Simulation summary

## (010) orthorhombic Mg3CdO4 surface (space group Pmn21, orthorhombic), MgCdO-terminated, with O beneath, from the bulk band edges
HSE06 hybrid DFT results
electron affinity: 2.98 eV

## (101) tetragonal AgZn2InTe4 surface (space group I-42m, tetragonal), terminated by half a layer of Ag, with Te beneath, from the bulk band edges
HSE06 hybrid DFT results
electron affinity: 3.94 eV

## Ba3ZnO4 (space group R-3c), (10-11) surface, ending in half a plane of O over Ba, from the bulk band edges
r2SCAN meta-GGA results
electron affinity: 1.49 eV

## Sr2GaSbO6 (space group I4/m), (101) surface, ending in half a plane of Ga over O, from the bulk band edges
HSE06 hybrid DFT results
electron affinity: 2.62 eV